Simulation summary

When the Ni-Pd-Al compound NiPd8Al2 (Immm) is calculated with r2SCAN meta-GGA, the states at the Fermi level per eV per atom of its element (Ni 3d) is 1.24, the states at the Fermi level per eV per atom of its element (Pd 4d) is 0.38 and the states at the Fermi level per eV per atom of its element (Al 3p) is 0.30.
We ran r2SCAN+rVV10 on C16H30NiO6 (P-1) and found that its electrons per atom (filled shells, Ni 3d) is 8.2, its band centre from the valence band top (filled shells, Ni 3d) is -1.56 eV, its electrons per atom (filled shells, H 1s) is 0.6, its band centre from the valence band top (filled shells, H 1s) is -5.87 eV, its electrons per atom (filled shells, C 2p) is 2.8 and its band centre from the valence band top (filled shells, C 2p) is -5.77 eV.
We ran r2SCAN+rVV10 on Hg(AsF6)F (P21/c) and found that its electron density of states mass is 0.63 m_e, its effective density of conduction states at 300 K is 1.2e+19 per cm³, its distance to the next conduction band is 0.71 eV, its hole mass is 10 m_e, its hole density of states mass is 12 m_e and its effective density of valence states at 300 K is 9.9e+20 per cm³.
We ran r2SCAN meta-GGA on Ti4NbC4 (titanium niobium carbide) (I4/m) and found that its electrons per atom (filled shells, Ti 3d) is 2.7, its band centre from the Fermi level (filled shells, Ti 3d) is -2.85 eV, its electrons per atom (filled shells, Nb 4d) is 4.0, its electrons per atom (filled shells, C 2p) is 3.3 and its band centre from the Fermi level (filled shells, C 2p) is -3.40 eV.
We ran r2SCAN+rVV10 on C16H10F4I2N6O2 (P-1) and found that its electrons per atom (filled shells, N 2p) is 3.6, its band centre from the valence band top (filled shells, N 2p) is -4.44 eV, its electrons per atom (filled shells, I 5p) is 4.8, its band centre from the valence band top (filled shells, I 5p) is -1.63 eV, its electrons per atom (filled shells, F 2p) is 5.2 and its band centre from the valence band top (filled shells, F 2p) is -6.30 eV.
We ran r2SCAN+rVV10 on RhSe4 (rhodium selenide) (P21/c) and found that its elastic constant (C44) is 32.4 GPa, its elastic constant (C55) is 7.4 GPa, its elastic constant (C66) is 6.7 GPa, its elastic constant (C15) is 2.3 GPa, its elastic constant (C25) is 0.8 GPa and its elastic constant (C35) is 0.7 GPa.
We ran r2SCAN meta-GGA on the Sc-Pt-In compound Sc3PtIn2 (Cmmm) and found that its calculated band gap is 0.00 eV.
When MnSiPO (Pmc21) is calculated with r2SCAN meta-GGA, the nearest neighbours (Si–O) is 1.63 Å, the nearest neighbours (Si–P) is 2.24 Å and the nearest neighbours (Mn–P) is 2.50 Å.
We ran r2SCAN meta-GGA on the Ba-Au-Zn compound Ba5Au4Zn (P4/mmm) and found that its mean Bader basin volume (Ba) is 28.1 Å³, its mean Bader basin volume (Au) is 36.4 Å³ and its mean Bader basin volume (Zn) is 35.0 Å³.
We ran r2SCAN+U+rVV10 on MnBr2Cl (Pnna) and found that its states at the Fermi level per eV per atom of its element (Mn 3d) is 0.37, its states at the Fermi level per eV per atom of its element (Br 4p) is 0.44 and its states at the Fermi level per eV per atom of its element (Cl 3p) is 0.29.
When RbNa3(O2)4 (I4/mmm) is calculated with r2SCAN meta-GGA, the nearest neighbours (O–O) is 1.34 Å, the nearest neighbours (Na–O) is 2.38 Å and the nearest neighbours (Rb–O) is 2.84 Å.
We ran r2SCAN meta-GGA on Cr5As4 (chromium arsenide) (I4/m) and found that its mean Bader basin volume (Cr) is 11.5 Å³ and its mean Bader basin volume (As) is 23.5 Å³.
When CsRbUCl6 (cesium rubidium uranium chloride) (P-31c) is calculated with r2SCAN+U, the formation energy is -2.22 eV per atom.
When La4Ga2Ge5 (lanthanum gallium germanide) (P2/m) is calculated with r2SCAN meta-GGA, the bulk modulus is 72 GPa.
When CsK4AgP2 (cesium potassium silver phosphide) (P63/mmc) is calculated with r2SCAN+rVV10, the electron density of states mass is 0.28 m_e, the effective density of conduction states at 300 K is 3.7e+18 per cm³, the distance to the next conduction band is 0.77 eV, the hole mass is 6.8 m_e, the hole density of states mass is 15 m_e and the effective density of valence states at 300 K is 1.4e+21 per cm³.
When Sr2CaO3 (P-3m1) is calculated with HSE06 hybrid DFT, the calculated band gap is 4.87 eV.